DFT results

DFT-PBEsol predicts that the (100) facet of monoclinic CrFe4 (C2/m, #12) (11.4 Å thick) has a mean distance to the nearest neighbour of 2.360 Å, a distance between the film's outermost nuclei of 10.10 Å and a shortest distance between two atoms of 2.282 Å.
DFT-PBE gives the (100) facet of tetragonal LaFe2Si2 (I4/mmm, #139) (8.1 Å thick) (remark: doubtful) a mean distance to the nearest neighbour of 2.409 Å, a distance between the film's outermost nuclei of 6.231 Å and a shortest distance between two atoms of 2.235 Å.
DFT-PBE gives the (100) facet of tetragonal MnFeNi2 (I-4m2, #119) (5.3 Å thick) a mean distance to the nearest neighbour of 2.463 Å, a distance between the film's outermost nuclei of 3.704 Å and a shortest distance between two atoms of 2.421 Å.
DFT-r2SCAN predicts that the (100) surface of LaCo2Ge2 (I4/mmm) (8.0 Å film) has a mean distance to the nearest neighbour of 2.428 Å, a distance between the film's outermost nuclei of 6.416 Å and a shortest distance between two atoms of 2.253 Å.